Computed values

Task: estimate the HSE06 result for CuSe$_3$Br in Pmna.
Answer: calculated direct band gap 2.21 eV and calculated fundamental gap including spin–orbit effects 1.91 eV
In experiments on CuSe3Br (phase not stated), the optical gap is 2.0 eV (single crystal, 298 K, approximate value, spectral reflectance).

Q: What does HSE06 give for NaBa3NbS6 in R-3c?
A: The calculated direct band gap is 1.82 eV and the calculated fundamental gap including spin–orbit effects is 1.75 eV.